We ran HSE06 on MgCdHgZnSe4 (space group Pm) and found that its mean distance from the Se site to its 4 nearest neighbours is 2.596 Å.
When Mg2Zn2SeTe3 (space group Cm) is calculated with r2SCAN, the mean distance from the Se site to its 4 nearest neighbours is 2.569 Å.
We ran r2SCAN on Ag4SiGeSe6 (space group Cm) and found that its mean distance from the Se site to its 4 nearest neighbours is 2.555 Å.